Task: estimate the hybrid DFT (HSE06) result for Mg₅HgS₆ (space group C2/c, #15).
Answer: theoretical direct band gap 2.28 eV